detailed balance with unit sticking on rev-vdW-DF2 run on BHF₂(ads) on Mo(321) (remark: this method missed its lab check on binding energies) finished: log10 k_des (s⁻¹) at 200 °C = 4.2, log10 k_des (s⁻¹) at 300 °C = 6.3, log10 k_des (s⁻¹) at 400 °C = 7.8